First-principles data

H as an interstitial at the interface of TiN(001) on In0.5Ga0.5As(001), 1.44×10¹⁴ per cm² | r²SCAN (remark: the contact is strongly strained; an idealized interface; this method failed its lab check on Si and Ge) | energy relative to the main interface site (as an interstitial, in the interior of In0.5Ga0.5As) 1.65 eV | energy relative to the main interface site (as an interstitial, in the interface) 0.00 eV | energy relative to the main interface site (as an interstitial, in the interior of TiN) 2.51 eV
Ia-3 Y2O3(110) on Ia-3 In2O3(110) | r2SCAN+rVV10 | work of separation 3.05 J/m² | shortest distance across 2.18 Å | interface dipole -1.65 eV
Ga$_{0.625}$In$_{0.375}$P/Al$_{0.625}$Ga$_{0.375}$As$_{0.5625}$P$_{0.4375}$ heterostructure (substrate: GaAs(001)) | HSE06 with spin–orbit coupling | electron barrier from the first layer into the second -0.124 eV | hole barrier from the first layer into the second 0.051 eV | theoretical first layer's gap 1.951 eV | theoretical second layer's gap 1.878 eV
I4$_{1}$/a ZrGeO$_{4}$(001) on I4$_{1}$/a HfGeO$_{4}$(001) | r2SCAN+rVV10 with HSE06 band edges | valence offset (film less substrate) -0.05 eV | conduction offset (film less substrate) -0.47 eV